Computed values

According to optB88-vdW, BaCaIr2Ge6 (space group Amm2) (remark: doubtful: it includes the strain energy of another functional's geometry) has a ΔHf of -0.5 eV/atom.
At the PET-OMat-S (machine-learned potential) level, TiTaRu2 (space group Cmcm) shows a ΔHf of -0.5 eV/atom.
At the PET-MAD-S 1.6 (machine-learned potential) level, Y2Ir2Zn (space group Immm) shows a ΔHf of -0.8 eV/atom.
According to vdW-DF2, Mg2HgZnTe4 (space group I-42m) has a ΔHf of -0.6 eV/atom.
At the LDA level, Sc3AlN (space group P63/mmc) shows a ΔHf of -1.2 eV/atom.
According to PET-MAD-S 1.6 (machine-learned potential), LaCuAs (space group P63/mmc) has a ΔHf of -1.1 eV/atom.
According to rVV10, SrMo2Si2C (space group P4/mmm) has a ΔHf of -0.2 eV/atom.
At the WC level, FeCo3B2 (space group Fmm2) (remark: doubtful: it includes the strain energy of another functional's geometry) shows a ΔHf of -0.3 eV/atom.